the reaction NbH3Cp2(g) + 2 SiH3N(CH3)2(g) → NbSi2(s) + 2 CpH(g) + 2 CH3NCH2(g) + 9/2 H2(g) was studied in optB88-vdW//rev-vdW-DF2 (remark: this method missed its lab check, putting depositions too far uphill), where its ΔE$_{elec}$ of reaction equals 2.50 eV, its Δ$_{r}$G at 200 °C, p$_{i}$ = 1 bar for every gas equals -1.31 eV, its Δ$_{r}$G at 300 °C, p$_{i}$ = 1 bar for every gas equals -2.02 eV and its Δ$_{r}$G at 400 °C, p$_{i}$ = 1 bar for every gas equals -2.73 eV.

Within PBEsol on HSE06 geometries, a magnesium–germanium defect pair ($\mathrm{Mg_{Ga}}$–$\mathrm{Ge_{Ga}}$) in beta-gallia (charge +1, spin 1/2, on the Ga site with 4 O at a mean 1.84 Å and the Ga site with 6 O at a mean 2.00 Å, about C1 symmetry, nucleus: Ga with 4 O at 1.82 to 1.91 Å, 3.25 Å from the atom with the most spin) (remark: the isotropic part lacks core polarization) is found to have an isotropic hf interaction constant a of ⁶⁹Ga of -34.0 MHz and an axial hyperfine coupling constant b of ⁶⁹Ga (with A∥ = a + 2b) of 0.83 MHz.

Within r²SCAN with half a core hole, an O atom (neighbours Ga at 1.85 Å (which has 4 O), Zn at 1.93 Å (4 O), Zn at 1.93 Å (4 O)) in non-crystalline Ga-Zn oxide of metal composition Ga:Zn = 1:5 (quenched, defect-free, sample ID 4, 1 eV broadening applied, energy calibrant: measured ZnO peak) (remark: such values missed their lab check; a learned potential made the glass) is found to have an onset energy of the oxygen K-edge NEXAFS spectrum at the 0.25 Mb level of 531.94 eV, a center of mass of the O K-edge XAS spectrum between 528 and 548 eV of 538.88 eV and an O K-edge NEXAFS peak energy (sole peak) of 538.1 eV.

The reaction Si-O + HF → Si-F + H-O of one molecule with one Si-O bond in amorphous Na2Si2O5 (at one 1.61 Å bond picked as typical, with the attacked Si bonded to 4 O, and the leaving O to 2 Si at an angle of 162° to the bond) was studied in r²SCAN+rVV10 (remark: this method missed its lab check on reaction energies; a learned potential made the glass; other bonds change too; the search is unsure in glasses with a metal), where its overall reaction energy from the free gas molecule and guest-free glass to the product (negative if downhill) equals -0.24 eV.

interstitial O in the SiO$_{2}$/Si(001) interface region (0.4 Å into the Si from interface 1, bonded to 2 Si at charge +2 and to 2 Si at charge -2, E$_{F}$ at the Si VBM, vs. O$_{2}$ molecules) was studied in HISS (remark: one site in one model; includes a wider rearrangement of the stack; the defect moves or rebonds away from this site; its depth differs with its charge; not checked against measurements), where its defect formation energy in charge state +2 equals -1.47 eV and its defect formation energy in charge state +1 equals -1.48 eV.

a bilayer of boron phosphide on WSSe (S-W-Se from the bottom) sliding from AbA Bc to AbA Ca stacking (stacking sequence read from the bottom up, capital letters denote anions, lattice-matched by strain) was studied in optB86b-vdW (remark: not checked against measurements), where its lattice const. equals 3.221 Å.

Within LAK on r²SCAN geometries, an In atom (bonded to 6 O; 2.92 Å from the defect) at interstitial H (charge +1; as a hydroxyl; nearest metals In at 2.6 Å, In at 2.7 Å, In at 2.8 Å, In at 2.9 Å and In at 3.1 Å) in amorphous In-Zn oxide (In:Zn = 5:1) (remark: such values missed their lab check, which had only other elements; a learned potential made the glass) is found to have a nuclear quadrupole interaction constant C_Q(¹¹⁵In) of -111 MHz.

the transition state for diffusion of P into the Si/Ti-terminated C54-TiSi2(131) surface (axes a < b < c, 1.4 P atoms/nm², between its most stable site up to 2.15 Å deep and that 2.15 to 4.3 Å deep) was studied in rev-vdW-DF2 (remark: the saddle leads to a state with a displaced host atom), where its max. host atom displacement equals 0.80 Å and its elastic energy of the host crystal equals 3.33 eV.

Within r²SCAN+rVV10, a strontium-on-cadmium substitution ($\mathrm{Sr_{Cd}}$) in wurtzite cadmium(II) selenide is found to have a Bader charge on Sr for defect charge state q = 0 of 1.51 e.

A tantalum–sulfur defect pair ($\mathrm{Ta_{Hf}}$–$\mathrm{S_{O}}$) in monoclinic hafnium dioxide (charge +1, on the O site with 3 Hf at 2.04 to 2.14 Å, atom: Ta with 6 O at 1.95 to 2.25 Å and 1 S at 2.32 Å, part of the defect) was studied in PBEsol ΔSCF on r²SCAN geometries (remark: such values missed their lab check, which had only other elements; the frozen core may make Ta's shifts 10 to 20% too large), where its Ta 4f core-level binding energy shift relative to substitutional Ta on the Hf site in charge state +1 equals -0.40 eV.

Within BEEF-vdW on rev-vdW-DF2 geometries, an ordered monolayer of the carboxylic acid C7H5F9O2 (R-COOH → RCOO* + ½ H2, R = 1H,1H,2H,2H-perfluorohexyl) on uncoated TiN(100) substrate (molecular coverage 3.2 nm⁻², 2 per periodic cell) (remark: this kind of calculation missed its lab check; such changes were mostly too negative) is found to have a WF shift vs. uncoated substrate of 1.28 eV.

Within LDA on r²SCAN+rVV10 geometries, the Ru/o-HfO$_{2}$/Ru stack in short circuit ((111)-oriented Pca2_1 film, (0001)-oriented metal) (6 cation planes thick, hcp Ru strained to fit the film, abrupt single-domain model, polarization counted from cubic fluorite, with 1/2 N added for each outermost cation at its top interface) (remark: not checked against measurements) is found to have an interface-averaged electron Schottky barrier in the up-polarized state minus that in the down-polarized state of -0.04 eV and an energy asymmetry between the polar states, E(P$_{up}$) − E(P$_{down}$) of -0.43 J/m2.

Within r2SCAN, one carbon atom introduced into the amorphous Ru$_{80}$P$_{20}$ structure (mean of all supercells, at the rate-limiting saddle of the lowest-barrier percolating path) (remark: a learned potential made the glass) is found to have a distance from C to the nearest host atom of 1.88 Å and a number of nearest neighbours of C of 4.7.

The 60 Ga atoms in non-crystalline In-Ga oxide of metal composition In:Ga = 1:5 (non-defective cell, melt-quench realization 7) was studied in HSE06 on r²SCAN geometries (remark: such values missed their lab check; a learned potential made the glass), where its absolute gallium-71 quadrupolar coupling C_Q averaged over all gallium atoms equals 17.5 MHz, its mean abs(C_Q) of ⁷¹Ga (26 sites, Ga–O CN = 4) equals 18.8 MHz, its mean abs(C_Q) of ⁷¹Ga (29 sites, Ga–O CN = 5) equals 16.8 MHz and its mean abs(C_Q) of ⁷¹Ga (5 sites, Ga–O CN = 6) equals 15.0 MHz.

Within DD-r²SCAN, a cobalt-on-titanium substitution ($\mathrm{Co_{Ti}}$) in anatase (titanium(IV) oxide) (overall spin moment 1 μB when the defect charge is 0, 2 μB when it is -1, metastable arrangement when it is -1) (remark: the same atoms are lower as another defect; a lower electronic state was found; such barriers missed their lab check, and real ones can be far lower) is found to have a classical thermal barrier for electron capture from the 1D configuration-coordinate model, starting charge state 0 of 0.48 eV and a Marcus barrier for electron capture in charge state 0 of 0.53 eV.

F on O's site next to In on Sn's site in rutile SnO2 [P42/mnm] (in its lowest form at each charge) was studied in HSE06 (remark: the supercell may bias an open shell's anisotropy; not checked against measurements), where its rate of change of the formation energy with equibiaxial tensile strain in (001), charge +1, Fermi level at the top of the valence band equals -75 meV/% and its ∂E$_{form}$/∂ε for [100] uniaxial loading with free lateral relaxation, tensile strain positive, charge +1, Fermi energy at the VBM equals -16 meV/%.

acetic acid adsorbed on hydroxylated α-Al2O3(1-102), with 4.1 terminal OH and 4.1 bridging OH per nm² (coverage 0.82 × 10¹⁴ cm⁻², molecular state) was studied in r²SCAN+rVV10 (remark: a bond of the surface opens), where its shortest interfacial O-Al bond, adsorbate O to substrate Al equals 1.78 Å, its shortest interfacial C-O bond, adsorbate C to substrate O equals 1.43 Å, its shortest hydrogen-to-acceptor distance, O-H···O, with the H from the adsorbate equals 1.65 Å, its largest change in C-O bond length on adsorption equals 0.155 Å, its largest change in O-H bond length on adsorption equals 0.036 Å and its maximum change in C–C bond length upon adsorption equals 0.023 Å.

Within harmonic transition-state theory on optB88-vdW//rev-vdW-DF2, the surface reaction N$_{2}$H$_{4}$(ads) → 2 NH$_{2}$(ads) on Ir(111) with 1.9 EtCp per nm² coadsorbed (supercell area of 1.61 nm²) (remark: the same calculation in rev-vdW-DF2 missed its lab check on clean surfaces' barriers; any barrier to entering the layer is left out) is found to have a log₁₀ of the reaction probability per gas-surface collision at 300 °C, without blocking by the layer of 0.0.

Within r²SCAN molecular dynamics, one impact of a neutral 25 eV Kr atom on a-SiO$_{2}$ bearing 4.1 Si–CH$_{3}$ groups per nm² (θ$_{i}$ = 0°, aimed at a spot 0.1 Å from the highest-lying Si atom, trajectory line 1.28 Å from H lying 1.7 Å above the top and 1.40 Å from C lying 0.8 Å above the top, T = 0 K, depth counted down from the host's highest atom, negative above it) (remark: one trajectory, not a mean; a learned potential made the glass) is found to have a shortest projectile–atom distance in the 50.8 fs snapshot of 1.80 Å, a shortest projectile–atom distance in the 82.3 fs snapshot of 2.44 Å, a shortest projectile–atom distance in the 163.6 fs snapshot of 2.61 Å, a shortest projectile–atom distance in the 199.9 fs snapshot of 2.75 Å, a shortest projectile–atom distance in the 234.9 fs snapshot of 3.03 Å and a shortest projectile–atom distance in the 302.2 fs snapshot of 3.32 Å.

Within optB86b-vdW on r²SCAN geometries, Si migration by the vacancy mechanism in V2N [P-31m] (on V's site, paired with a vacancy of V) (remark: not checked against measurements; activation energies built on it missed their lab check) is found to have an activation energy for migration in the [001] direction of 2.62 eV, an E$_{m}$ (3D), upper bound of 2.86 eV and a maximum saddle-point energy of the dopant-moving jumps, with the lowest dopant–vacancy pair as zero of 2.47 eV.

Within r2SCAN, an O vacancy near the Al$_{2}$O$_{3}$-on-Si(001) interface after Cl addition to the defect (0.2 Å from the upper (001) face of Si, interface 1, into amorphous Al$_{2}$O$_{3}$) (remark: one site in one model; the same calculation in HSE06 missed its lab check) is found to have a (+1/-1) charge transition level above the Si VBM of 0.76 eV.

Within DD-PBE0 on HSE06 geometries, a magnesium–germanium defect pair ($\mathrm{Mg_{In}}$–$\mathrm{Ge_{In}}$) in bixbyite indium sesquioxide [Ia$\bar{3}$] (charge +1, spin 1/2, on the In site with 6 O at a mean 2.18 Å and the In site with 6 O at a mean 2.19 Å, about C1 symmetry, nucleus: Mg with 6 O at 2.09 to 2.28 Å, part of the defect, 2.12 Å from the atom with the most spin) (remark: a lower, rearranged state exists; the isotropic part lacks core polarization) is found to have an isotropic part of the ²⁵Mg hyperfine tensor of 3.73 MHz and an axial component b of the ²⁵Mg hyperfine tensor (A$_{∥}$ = A$_{iso}$ + 2b) of -0.23 MHz.

Ag in place of one Si atom in the top plane of the Si-terminated hexagonal MoSi2(10-11) surface was studied in BEEF-vdW on rescaled rev-vdW-DF2 geometries (remark: the same calculation in rev-vdW-DF2 missed its lab check on pure metals), where its substitutional formation energy E$_{form}$ (Ag supplied by solid silver, Si removed to solid silicon) equals 0.91 eV and its energy of segregation from the corresponding site 4.5 Å deep to this site (negative if favorable) equals -1.83 eV.

Within PW6B95-D3(BJ)//ωB97X-D3(BJ), the gas-phase ligand exchange WBr5 + Al(CH3)3 → W(CH3)Br4 + Al(CH3)2Br (remark: not checked against measurements; strong spin-orbit coupling is left out) is found to have a ΔH of reaction at 298 K of -66.5 kJ mol⁻¹.

Within rev-vdW-DF2 on r²SCAN+rVV10 geometries, the reaction Al-O + CH3OH → Al-OCH3 + H-O of one molecule with one Al-O bond in vitreous LaAlO$_{3}$ (one typical site, d(Al–O) = 1.75 Å, ∠Al–O–X = 85°, 121° and 126° to this bond, attacked Al coordination 4 O, leaving O coordination 2 Al + 2 La) (remark: barely checked against measurements; a learned potential made the glass; other bonds change too; probably about 0.2 eV too low, to judge by coupled cluster on molecules; the search is unsure in glasses with a metal; includes the molecule's move from another atom, where it may react more easily; the attacked bond doesn't fully break; a higher saddle may lie on the way) is found to have a transition-state energy above the molecule's lowest state beside the bond of 0.67 eV.

A free-standing (110) nanofilm (thickness 0.7 nm) of columbium [Im$\bar{3}$m] (3-atomic-layer slab, ordered O adsorption on the top side at a coverage of 6.4 × 10¹⁴ atoms/cm², conduction along [001] at 300 K) was studied in RPBE on rescaled r²SCAN geometries (remark: not checked against measurements), where its width-normalized ballistic conductance equals 11.3 G₀/nm, its G$_{ballistic}$/A equals 1.23 ×10¹⁵ S/m², its ballistic G/A as a fraction of the bulk value equals 0.651, its conductivity relative to bulk at the same constant relaxation time equals 0.454 and its ballistic conductance relative to the clean film along the same crystal direction equals 0.716.

Within PBEsol ΔSCF on r²SCAN+rVV10 geometries, an O atom (bonded to C and Si, and to Ta of the surface) of intact adsorbed SiMe3(OMe) on adsorbate-free cubic-phase TaN(100) with structural distortion (adsorbed at a surface density of 0.65 × 10¹⁴ per cm²) (remark: not checked against measurements; the thin slab distorts; the surface is metastable, as it has a lower form; the slab is probably too thin, so it may be 0.4 eV off; at best metastable, as a reacted form is lower; the hole is probably overscreened in this small cell) is found to have a core-level O 1s binding-energy shift (relative to O bonded to C and Si in gaseous SiMe3(OMe), after adding the adsorbate-free surface's work function) of -0.13 eV.

N on O's site next to W on Hf's site in HfZrO4 [Pc] (polar orthorhombic phase, Hf and Zr in alternate (001) planes, charge 0, spin 1/2, on the O site with 2 Hf and 1 Zr at a mean 2.11 Å, about C1 symmetry, nucleus: Zr with 7 O at 2.04 to 2.28 Å, 3.4 Å from the atom with the most spin) was studied in r²SCAN on HSE06 geometries (remark: hardly checked against measurements for such a metal; the isotropic part is numerically unsure by about 3 MHz; the isotropic part lacks core polarization; in a test radical the isotropic part was over 25% off the all-electron value), where its isotropic component of the ⁹¹Zr hyperfine tensor equals -15.2 MHz.

the gas-phase dissociation CoFCl(tmeda)⁺ → CoCl(tmeda) + F⁺ (tmeda: tetramethylethylenediamine) was studied in ωB97M-V//ωB97X-D3(BJ) (remark: not checked against measurements), where its reaction energy for dissociation at 0 K equals 14.88 eV.

Within ωB97M-V//ωB97X-D3(BJ), the bimolecular gas-phase exchange SiH(OCH$_{3}$)$_{3}$ + SiH$_{4}$ → SiH$_{2}$(OCH$_{3}$)$_{2}$ + SiH$_{3}$OCH$_{3}$ (remark: not checked against measurements; part of the path wasn't followed, so the barrier may be higher) is found to have an activation enthalpy ΔH‡ at 298 K relative to separated reactants (singlet pathway) of 103.0 kJ mol⁻¹.

Within r2SCAN, polar orthorhombic HfO$_{2}$ (space group 29) with cation-site La at 6.25% and compensating O vacancies on 1.56% of the O sublattice (on a (001) polar-phase template at +1% epitaxial strain, in its own energetically favored orientation, one Hf$_{30}$La$_{2}$O$_{63}$ quasirandom configuration) (remark: not checked against measurements) is found to have a theoretical band-gap energy (counting any defect levels) of 4.05 eV.

Within ωB97X-D3(BJ), the reactant complex of the gas-phase addition W((CH3)3CN)2(N(CH3)2)2 + SiH2Cl2 → W(SiH2ClNC(CH3)3)((CH3)3CN)(N(CH3)2)2Cl (singlet) is found to have a ΔS(298 K, 1 bar) relative to separated reactants of -209.5 J/(mol K), a nitrogen–silicon interatomic distance for the additional bond joining the reactants of 2.02 Å, a bond order (Mayer) of the additional N···Si bonding interaction between the reactants of 0.60 and a Hirshfeld fragment charge (first reactant) of 0.24 e.